Simulation summary

With r2SCAN meta-GGA, we obtain for the point defect Pd_Si in titanium silicide TiSi (Pnma) a QTAIM atomic charge q(Pd) of -1.68 e, a Pd magnetic moment of 0 μB, a defect relaxation volume of 6.3 Å3, a shortest palladium-silicon distance of 2.37 Å and a shortest palladium-titanium distance of 2.63 Å.

Calculations on Pd substituted at the W position in non-crystalline WSi2 (mean over sites) with r2SCAN meta-GGA (remark: a learned potential made the glass) yield a Bader effective charge of Pd, positive for electron loss of -0.77 e, an atoms-in-molecules (AIM) volume of Pd of 16.9 Å3, a μ(Pd) of 0 μB and a distance from Pd to its nearest neighbor of 2.41 Å.

With r2SCAN meta-GGA, we obtain for the point defect Pd_Mo in molybdenum carbide MoC (P-6m2) a QTAIM atomic charge q(Pd) of 0.21 e, a Pd magnetic moment of 0 μB, a defect relaxation volume of 0.9 Å3, a shortest palladium-carbon distance of 2.28 Å and a shortest palladium-molybdenum distance of 2.80 Å.

Calculations on Pd migration by the vacancy mechanism in WSi2 (I4/mmm) (on W's site, paired with a vacancy of W) with r2SCAN meta-GGA yield a Bader charge on Pd in the most stable configuration of -0.63 e, a local magnetic moment on Pd in the most stable configuration of 0 μB, a defect-induced volume change upon relaxation, lowest-energy state of -0.5 Å3, a minimum Pd-Si distance in the ground state of 2.54 Å and a minimum Pd-W distance in the ground state of 3.13 Å.

With r2SCAN meta-GGA, we obtain for interstitial Pd in amorphous Si3N4 (charge -1, mean over cells' lowest sites) (remark: a learned potential made the glass; the guest binds to a flaw of the glass in some cells; charge or spin leaves the guest in some cells) a Bader effective charge of Pd, positive for electron loss of -0.23 e and a net spin magnetization of 1 μB.

Calculations on Pd substituted at the Cu position in non-crystalline Cu50Ta50 (mean over sites) with r2SCAN meta-GGA (remark: a learned potential made the glass) yield a Bader effective charge of Pd, positive for electron loss of -1.02 e, an atoms-in-molecules (AIM) volume of Pd of 16.9 Å3, a μ(Pd) of 0 μB and a distance from Pd to its nearest neighbor of 2.51 Å.

Calculations on cleavage through a sheet of Pd on Co sites in the (111) plane of cobalt silicide CoSi2 (Fm-3m) (fluorite-type structure, 2.05 Pd per nm² or 1 per 4 primitive cells of the plane, neutral cell, cut between atomic planes 1.53 Å apart, with Si outermost on both sides, with Pd in the crystal before cleaving) with r2SCAN meta-GGA yield a QTAIM atomic charge q(Pd) of -1.57 e, a shortest palladium-silicon distance of 2.436 Å and an elongation along the sheet normal of 0.08 Å.

Calculations on Pd diffusion by exchange with a vacancy in Ru-Al compound Ru2Al3 (I4/mmm) (on Ru's site, paired with a vacancy of Ru) with r2SCAN meta-GGA yield a net Bader charge of the Pd atom in the transition state of -2.10 e, a Pd magnetic moment at the saddle point of 0 μB, a transition-state relaxation volume of 5.3 Å3, a d_min(Pd-Al) at the TS of 2.54 Å and a d_min(Pd-Ru) at the TS of 2.99 Å.

With r2SCAN meta-GGA, we obtain for an extra Pd atom in amorphous Zr41Si11N48 (relaxed from the largest voids, mean over sites) (remark: a learned potential made the glass) a Bader charge of Pd at its equilibrium site of -0.80 e, a volume assigned to palladium at rest by Bader partitioning of the charge density of 21.7 Å3, a local magnetic moment of Pd in the relaxed position of 0 μB and a d_min(Pd–X) at rest, X = any neighbouring atom of 2.31 Å.

Calculations on the point defect Pd_i in molybdenum carbide Mo2C (Pbcn) with r2SCAN meta-GGA yield a QTAIM atomic charge q(Pd) of -0.59 e, a Pd magnetic moment of 0 μB, a defect relaxation volume of 17.3 Å3, a shortest palladium-molybdenum distance of 2.32 Å and a shortest palladium-carbon distance of 2.33 Å.